Calculations on Co2VO4 (I41/amd) (double counting: following, kelvin: 600) with PBEsol+DMFT at 600 K, paramagnetic yield a paramagnet's gap by DMFT of 0.0 eV, a paramagnet's largest lasting local moment along one axis by DMFT of 2.8 μB and a largest instantaneous local moment along one axis by DMFT of 2.88 μB. With DFT-r2SCAN, we obtain for La5Re2O11 (P1) a net magnetic moment of 0.00 μB per atom. Calculations on Sc4C3 (I-43d) with DFT-r2SCAN yield a net magnetic moment of 0.00 μB per atom. Calculations on KCo3Se6 (Cm) with the learned potential PET-OMATPES, at its own relaxed structure and not DFT's yield a volume in a learned potential, at its own relaxed structure of 24.37 Å³ per atom, a formation energy in a learned potential, at its own relaxed structures of -0.532 eV per atom and an energy above rivals in a learned potential, at its own relaxed structures of -9 meV per atom.